Simulation summary

amorphous Ga-Zn oxide (Ga:Zn = 1:5), 12 Ga atoms, defect-free, quenched sample 3 by LAK on r²SCAN geometries (remark: such values missed their lab check; a learned potential made the glass) → avg. ⁷¹Ga QCC magnitude (C_Q, all sites) 14.3 MHz, ⟨abs(C_Q)⟩ of ⁷¹Ga over the 11 sites with 4 Ga–O bonds each 14.9 MHz
a-In–Ga–Zn–O with cation ratio In:Ga:Zn = 5:1:6, 6 Ga atoms, defect-free, quenched sample 7 by LAK on r²SCAN geometries (remark: such values missed their lab check; a learned potential made the glass) → avg. ⁷¹Ga QCC magnitude (C_Q, all sites) 12.6 MHz